Computed values

| formula | space group | method | atomic volume [Å3/atom] |
|---|---|---|---|
| Ti2PdCoZn2In2 | P-4m2, No. 115 | r²SCAN | 15.5 |